At the HSE06 + spin-orbit coupling level, holes in Ag2As2HfO6 [C2/m] shows a S (300 K, doping 1e+18 cm⁻³) of 492 uV/K, a S (300 K, doping 1e+19 cm⁻³) of 297 uV/K, a S (300 K, doping 1e+20 cm⁻³) of 124 uV/K and a S (300 K, doping 1e+21 cm⁻³) of 37 uV/K.
According to r²SCAN + spin-orbit coupling, electrons in CdC10N2H8I2 [Cmmm] has a S (300 K, doping 1e+18 cm⁻³) of -658 uV/K, a S (300 K, doping 1e+19 cm⁻³) of -460 uV/K, a S (300 K, doping 1e+20 cm⁻³) of -265 uV/K and a S (300 K, doping 1e+21 cm⁻³) of -85 uV/K.
According to r²SCAN + spin-orbit coupling, electrons in Ba2Ta6O15(TeO3)2 [C2/m] has a S (300 K, doping 1e+18 cm⁻³) of -563 uV/K, a S (300 K, doping 1e+19 cm⁻³) of -368 uV/K, a S (300 K, doping 1e+20 cm⁻³) of -203 uV/K and a S (300 K, doping 1e+21 cm⁻³) of -89 uV/K.
At the r²SCAN + spin-orbit coupling level, electrons in BeSiZr [P6_3/mmc] (remark: The undoped crystal's own electrons and holes change the coefficient by 10 μV/K or more up to 10²¹ per cm³ at 300 K, up to 10²¹ at 600 K and up to 10²¹ at 900 K, and the second set's often at heavier doping and lower temperature too. Those values hang on the overlap, and on giving electrons and holes the same relaxation time. HSE06 gives these bands no gap) shows a S (300 K, doping 1e+18 cm⁻³) of -15 uV/K, a S (300 K, doping 1e+19 cm⁻³) of -16 uV/K, a S (300 K, doping 1e+20 cm⁻³) of -18 uV/K and a S (300 K, doping 1e+21 cm⁻³) of -25 uV/K.